Calculated properties

formula & space group & system & functional & average volume per atom [Å³/atom] \\
\hline
TiIrCo2Si4 & Pm, #6 & at 4 GPa & GGA-PBEsol & 12.1 \\
Sr2AlNbO6 & P4/mmm & -3% biaxial strain in the (100) plane & GGA-PBEsol & 11.4 \\
TiWO5 & Pm, #6 & at 7.5 GPa & r2SCAN meta-GGA & 11.4 \\
PbHg2SeTe2 & Imm2 & - & MACE-MPA-0 (machine-learned potential) & 38.8 \\